Computed values

With r2SCAN+rVV10, we obtain for BiHf7Si7O27(BO3)(O2) in Pm, #6 an energy of formation of -3.19 eV per atom.
With r2SCAN+rVV10, we obtain for KBaAlTe3 in Pnma, #62 an energy of formation of -1.32 eV per atom.
Calculations on LiGeSeS in P21/c, #14 with r2SCAN+D4 yield an energy of formation of -0.75 eV per atom.
Calculations on Li2TaAl5 in P4/mmm, #123 with r2SCAN meta-GGA yield an energy of formation of -0.19 eV per atom.
Calculations on CuBe2P2N5 in C2221, #20 with r2SCAN meta-GGA yield an energy of formation of -0.71 eV per atom.
With r2SCAN meta-GGA, we obtain for RbKNb2O6 in P4mm, #99 an energy of formation of -2.73 eV per atom.
Calculations on BaSi2O5 in P3121, #152 with r2SCAN meta-GGA yield an energy of formation of -3.09 eV per atom. As measured, BaSi2O5 (Pnma) has a formation enthalpy of -609 kcal/mol, or -3.301 eV/atom (298 K).
Calculations on CaBeSi2C3 in P63/mmc, #194 with r2SCAN meta-GGA yield an energy of formation of -0.17 eV per atom.
Calculations on V3B4 in Immm, #71 with r2SCAN meta-GGA yield an energy of formation of -0.88 eV per atom. Experimentally, it has a formation enthalpy of -486.6 kJ/mol, or -0.72047 eV/atom (298 K).
With r2SCAN+rVV10, we obtain for beta-Y2Si2O7 in C2/m an energy of formation of -3.55 eV per atom.
With r2SCAN+rVV10, we obtain for Tl6HgMoP8O16F16 in C2/m, #12 an energy of formation of -2.23 eV per atom.
Calculations on Ni3GeBi in P-6m2, #187 with r2SCAN+rVV10 yield an energy of formation of -0.10 eV per atom.